First-principles data

formula & space group & system & measured & method & result \\
\hline
hexagonal LuCuGe & P-6m2 & - & - & DFT-r2SCAN & vF (rms) 7.22 10⁵ m/s; a-axis plasma frequency 4.04 eV; Drude plasma frequency for E ∥ b 4.04 eV; c-axis plasma energy ħω_p 7.57 eV \\
tetragonal barium dioxide & I4/mmm & - & formation enthalpy -2.175 eV/atom (298 K) & DFT-r2SCAN & formation energy from the elements -2.09 eV/atom \\
orthorhombic Mg2CdS3 & Fdd2 & - & - & r2SCAN+rVV10 & compression modulus 61 GPa \\
michenerite (BiPdTe) & - & (210) slab & - & DFT-r2SCAN & E_vac − EF 4.60 eV \\